DFT results

1. Pb$_{2}$In$_{2}$S$_{3}$Po$_{2}$ (P$\bar{3}$m1), +1.6% biaxial strain in the (0001) plane: r2SCAN+rVV10 energy relative to the unstrained cell 3.246 meV/atom, mean in-plane stress, positive in tension 1.196 GPa
2. scheelite-type YVO$_{4}$, -2.4% biaxial strain in the (100) plane: PBEsol energy relative to the unstrained cell 9.586 meV/atom, mean in-plane stress, positive in tension -5.237 GPa
3. Co3GeSi (Cmcm), -0.8% biaxial strain in the (001) plane: PET-OMat-S (machine-learned potential) energy relative to the unstrained cell 1.403 meV/atom, mean in-plane stress, positive in tension -2.381 GPa
4. CuAgAl2Te4 (P1), +2% biaxial strain in the (001) plane: PBEsol energy relative to the unstrained cell 5.851 meV/atom, mean in-plane stress, positive in tension 1.647 GPa